Calculated properties

amorphous InGaZnO₄ with a low mass density of 4.75 g cm⁻³, Ga atom (bonded to 4 O; 3.93 Å from the defect) at an O vacancy holding two H (charge 0; as two H on metals; the missing O was bonded to 1 In, 1 Ga and 1 Zn; nearest metals Ga at 2.0 Å, Zn at 2.2 Å, In at 2.2 Å, Ga at 3.0 Å and Zn at 3.7 Å); r²SCAN (remark: such values missed their lab check; a learned potential made the glass); gallium-71 quadrupolar coupling C_Q: 27.4 MHz; EFG asymmetry parameter η: 0.32